formula	system	theory	density of states N(E) averaged over approximately EF ± 0.2 eV [states/eV per atom]
Au2Cu3Al2	slab cut parallel to the (001) plane, thickness ≈ 13 Å, indices referred to the ordered cell	BLYP	0.369